r²SCAN+rVV10//rev-vdW-DF2 run on Hf(N(CH3)2)3Cp adsorbed on Si-terminated HfSi(210) (axes b < c < a) (remark: the same calculation in rev-vdW-DF2 missed its lab check on binding energies) finished: ΔG_ads (harmonic approximation, 200 °C, 10 Pa) = -0.12 eV, ΔG_ads (harmonic approximation, 300 °C, 10 Pa) = 0.22 eV, ΔG_ads (harmonic approximation, 400 °C, 10 Pa) = 0.55 eV
optB88-vdW//rev-vdW-DF2 run on CH3NC(CH3)NCH2 adsorbed on the (010) surface of NiSi with mixed Ni/Si termination (lattice parameters b < a < c) (remark: the same calculation in rev-vdW-DF2 missed its lab check on binding energies) finished: ΔG_ads (harmonic approximation, 200 °C, 10 Pa) = -2.24 eV, ΔG_ads (harmonic approximation, 300 °C, 10 Pa) = -1.92 eV, ΔG_ads (harmonic approximation, 400 °C, 10 Pa) = -1.60 eV
r²SCAN+rVV10//rev-vdW-DF2 run on CH3CHNCH3 adsorbed on Al/Cu-terminated η2-CuAl(001) (axes b < c < a) (remark: the same calculation in rev-vdW-DF2 missed its lab check on binding energies) finished: ΔG_ads (harmonic approximation, 200 °C, 10 Pa) = -0.38 eV, ΔG_ads (harmonic approximation, 300 °C, 10 Pa) = -0.10 eV, ΔG_ads (harmonic approximation, 400 °C, 10 Pa) = 0.18 eV
r²SCAN+rVV10//rev-vdW-DF2 run on CH3NH2* on Si-terminated Mo5Si3(110) (remark: the same calculation in rev-vdW-DF2 missed its lab check on binding energies) finished: ΔG_ads (harmonic approximation, 200 °C, 10 Pa) = 0.09 eV, ΔG_ads (harmonic approximation, 300 °C, 10 Pa) = 0.34 eV, ΔG_ads (harmonic approximation, 400 °C, 10 Pa) = 0.59 eV
RPBE//rev-vdW-DF2 run on AlCl* on Al-terminated Ni2Al3(10-11) (remark: the same calculation in rev-vdW-DF2 missed its lab check on binding energies) finished: ΔG_ads (harmonic approximation, 200 °C, 10 Pa) = -0.94 eV, ΔG_ads (harmonic approximation, 300 °C, 10 Pa) = -0.70 eV, ΔG_ads (harmonic approximation, 400 °C, 10 Pa) = -0.47 eV
r²SCAN+rVV10//rev-vdW-DF2 run on AlCl adsorbed on Al/Ru-terminated RuAl(110) (remark: the same calculation in rev-vdW-DF2 missed its lab check on binding energies; the slab's lower magnetic state isn't used) finished: ΔG_ads (harmonic approximation, 200 °C, 10 Pa) = -2.36 eV, ΔG_ads (harmonic approximation, 300 °C, 10 Pa) = -2.12 eV, ΔG_ads (harmonic approximation, 400 °C, 10 Pa) = -1.89 eV
optB88-vdW//rev-vdW-DF2 run on Al(CH3)2F* on Al-terminated NiAl(100) (remark: the same calculation in rev-vdW-DF2 missed its lab check on binding energies; some starts fell apart, so it may be short-lived) finished: ΔG_ads (harmonic approximation, 200 °C, 10 Pa) = -0.62 eV, ΔG_ads (harmonic approximation, 300 °C, 10 Pa) = -0.36 eV, ΔG_ads (harmonic approximation, 400 °C, 10 Pa) = -0.10 eV
rev-vdW-DF2 run on Si2Cl6 adsorbed on Mo/Si-terminated tetragonal MoSi2(110) (remark: this method missed its lab check on binding energies) finished: ΔG_ads (harmonic approximation, 200 °C, 10 Pa) = -0.75 eV, ΔG_ads (harmonic approximation, 300 °C, 10 Pa) = -0.48 eV, ΔG_ads (harmonic approximation, 400 °C, 10 Pa) = -0.21 eV
RPBE//rev-vdW-DF2 run on Ti(CH3)Cl3 adsorbate on the Si/Ti-terminated Ti5Si3(0001) facet (remark: the same calculation in rev-vdW-DF2 missed its lab check on binding energies; the program warned about an electronic state; some starts fell apart, so it may be short-lived) finished: ΔG_ads (harmonic approximation, 200 °C, 10 Pa) = 0.07 eV, ΔG_ads (harmonic approximation, 300 °C, 10 Pa) = 0.35 eV, ΔG_ads (harmonic approximation, 400 °C, 10 Pa) = 0.64 eV
RPBE//rev-vdW-DF2 run on Al(iPr-amd)I2* on the mixed Al/Co termination of CoAl(110), iPr-amd: N,N'-diisopropylacetamidinate (remark: the same calculation in rev-vdW-DF2 missed its lab check on binding energies; an adsorbate has partly split) finished: ΔG_ads (harmonic approximation, 200 °C, 10 Pa) = 0.02 eV
rev-vdW-DF2 run on ZrCp2Cl2 adsorbed on Al-terminated D023-ZrAl3(110) (remark: this method missed its lab check on binding energies) finished: ΔG_ads (harmonic approximation, 200 °C, 10 Pa) = 0.36 eV, ΔG_ads (harmonic approximation, 300 °C, 10 Pa) = 0.63 eV, ΔG_ads (harmonic approximation, 400 °C, 10 Pa) = 0.89 eV
r²SCAN+rVV10//rev-vdW-DF2 run on Rh(acac)(cod) adsorbed on Rh(211), acac: acetylacetonate, cod: 1,5-cyclooctadiene (remark: the same calculation in rev-vdW-DF2 missed its lab check on binding energies; the slab's lower magnetic state isn't used) finished: ΔG_ads (harmonic approximation, 200 °C, 10 Pa) = -2.86 eV, ΔG_ads (harmonic approximation, 300 °C, 10 Pa) = -2.55 eV, ΔG_ads (harmonic approximation, 400 °C, 10 Pa) = -2.24 eV
r²SCAN+rVV10//rev-vdW-DF2 run on CH3CH(CH3)OH_ads on platinum (111) (remark: the same calculation in rev-vdW-DF2 missed its lab check on binding energies) finished: ΔG_ads (harmonic approximation, 200 °C, 10 Pa) = 0.27 eV, ΔG_ads (harmonic approximation, 300 °C, 10 Pa) = 0.52 eV, ΔG_ads (harmonic approximation, 400 °C, 10 Pa) = 0.76 eV
optB88-vdW//rev-vdW-DF2 run on Ir(CH2CHCH2)(CO)3_ads on iridium (100) (remark: the same calculation in rev-vdW-DF2 missed its lab check on binding energies) finished: ΔG_ads (harmonic approximation, 200 °C, 10 Pa) = -3.44 eV, ΔG_ads (harmonic approximation, 300 °C, 10 Pa) = -3.12 eV, ΔG_ads (harmonic approximation, 400 °C, 10 Pa) = -2.80 eV
rev-vdW-DF2 run on CH3F adsorbate on the Hf/N-terminated HfN(100) facet (remark: this method missed its lab check on binding energies) finished: ΔG_ads (harmonic approximation, 200 °C, 10 Pa) = 0.60 eV, ΔG_ads (harmonic approximation, 300 °C, 10 Pa) = 0.81 eV, ΔG_ads (harmonic approximation, 400 °C, 10 Pa) = 1.02 eV
rev-vdW-DF2 run on HMe-amd on Co/Si-terminated CoSi2(110), HMe-amd: N,N'-dimethylacetamidine (remark: this method missed its lab check on binding energies) finished: ΔG_ads (harmonic approximation, 200 °C, 10 Pa) = -0.34 eV, ΔG_ads (harmonic approximation, 300 °C, 10 Pa) = -0.02 eV, ΔG_ads (harmonic approximation, 400 °C, 10 Pa) = 0.29 eV
r²SCAN+rVV10//rev-vdW-DF2 run on Ru(chd)(CO)3 adsorbed on Ru(10-15), chd: 1,3-cyclohexadiene (remark: the same calculation in rev-vdW-DF2 missed its lab check on binding energies; some starts fell apart, so it may be short-lived) finished: ΔG_ads (harmonic approximation, 200 °C, 10 Pa) = -3.59 eV, ΔG_ads (harmonic approximation, 300 °C, 10 Pa) = -3.27 eV, ΔG_ads (harmonic approximation, 400 °C, 10 Pa) = -2.96 eV
r²SCAN+rVV10//rev-vdW-DF2 run on SiH3F adsorbed on Si-terminated ZrSi2(021) (axes c < a < b) (remark: the same calculation in rev-vdW-DF2 missed its lab check on binding energies) finished: ΔG_ads (harmonic approximation, 200 °C, 10 Pa) = 0.64 eV, ΔG_ads (harmonic approximation, 300 °C, 10 Pa) = 0.86 eV, ΔG_ads (harmonic approximation, 400 °C, 10 Pa) = 1.08 eV
r²SCAN+rVV10//rev-vdW-DF2 run on CH3N(CH3)CH2CHCH2 adsorbed on Al/Cu-terminated θ-CuAl2(101) (remark: the same calculation in rev-vdW-DF2 missed its lab check on binding energies) finished: ΔG_ads (harmonic approximation, 200 °C, 10 Pa) = -0.41 eV, ΔG_ads (harmonic approximation, 300 °C, 10 Pa) = -0.11 eV, ΔG_ads (harmonic approximation, 400 °C, 10 Pa) = 0.19 eV